Calculated properties

| Formula | Space group | Case | Functional | Result |
|---|---|---|---|---|
| MnP-type NiSi | - | +1% uniaxial deformation along [010] | DFT-PBEsol | longest distance from Ni to its first shell of neighbours 2.662 Å; mean transverse strain -0.434 % |
| CoNi2Si6 | Immm | - | DFT-PBEsol | longest distance from Ni to its first shell of neighbours 2.328 Å |
| orthorhombic TiNiSi | Pnma | +1.5% biaxial strain in the (100) plane | DFT-PBE | longest distance from Ni to its first shell of neighbours 2.896 Å; strain normal to the (100) plane -1.109 % |
| NiAuSn8 | C222 | (001) in-plane biaxial strain of -1% | DFT (LDA) | longest distance from Ni to its first shell of neighbours 2.672 Å; strain normal to the (001) plane 0.572 % |
| MgNiZn | Imma | - | DFT-PBEsol | longest distance from Ni to its first shell of neighbours 2.908 Å |
| CoPt2NiSi4 | Pm | at p = 3 GPa | DFT-r2SCAN | longest distance from Ni to its first shell of neighbours 2.836 Å; change in volume -1.453 % |
| Ni4Ag3In3 | P2/m | (100) in-plane biaxial strain of +0.75% | DFT-PBE | longest distance from Ni to its first shell of neighbours 2.957 Å; strain normal to the (100) plane -0.530 % |
| CoNi3Si8 | C2/m | +0.5% uniaxial strain along [010] | DFT-PBEsol | longest distance from Ni to its first shell of neighbours 2.342 Å; mean transverse strain -0.141 % |
| Fe7Ni | C2/m | (001) in-plane biaxial strain of +1% | DFT (LDA) | longest distance from Ni to its first shell of neighbours 2.422 Å; strain normal to the (001) plane -0.587 % |
| orthorhombic NiGe | Pnma | +1.6% biaxial strain in the (010) plane | DFT-PBE | longest distance from Ni to its first shell of neighbours 2.835 Å; strain normal to the (010) plane -2.103 % |
| CoNi4Si10 | Immm | (100) in-plane biaxial strain of -2% | DFT-PBEsol | longest distance from Ni to its first shell of neighbours 2.327 Å; strain normal to the (100) plane 1.800 % |
| Ni5S8 | C2/m | (001) in-plane biaxial strain of +2% | DFT-PBE | longest distance from Ni to its first shell of neighbours 2.702 Å; strain normal to the (001) plane -1.267 % |